According to r²SCAN, monoclinic SbNO (Cc, #9) ((001) biaxial strain, ε = +0.5%) has an average volume per atom of 20.3 Å³/atom. According to MS-B86bl, tetragonal YSc2InN (P4/mmm, #123) has a D(E) averaged from about 0.2 eV below to about 0.2 eV above EF of 0.483 states/eV per atom.